According to DFT-r2SCAN, TiNiAu [I4mm] has a total magnetic moment per atom of 0.00 μ_B/atom.

At the r²SCAN+rVV10 level, calcite-type zinc carbonate shows a total magnetic moment per atom of 0.00 μ_B/atom.

At the DFT-r2SCAN level, CdBe2Te3 [Cmc21] shows a total magnetic moment per atom of 0.00 μ_B/atom.

At the DFT-r2SCAN level, Zr₆NiGa₂ [P-62m] (remark: the magnetic order is undecided) shows a total magnetic moment per atom of 0.08 μ_B/atom.